## a free-standing (100) film of 6 cation layers cut from polar orthorhombic (Pca21) Hf0.5Zr0.5O2, polar axis c, Hf and Zr in alternate planes, with 1 × (O replaced by 2 Cl) on each face per 26 Å² cell
r2SCAN+rVV10 results
remark: not checked against measurements
mean bond length of O bound to 4 cations (at the polarization's positive face): 2.19 Å
mean Bader charge of O bound to 4 cations (at the polarization's positive face): -1.34 e